Simulation summary

Ni5Pd4 (I4/mmm) by DFT (r2SCAN) → magnetisation 0.56 T, spin polarisation at Fermi level -78 %
PdAgAuAl (P4mm) by DFT (r2SCAN) → electrons per atom (filled shells, Al 3p) 2.3, band centre from the Fermi level (filled shells, Al 3p) -4.60 eV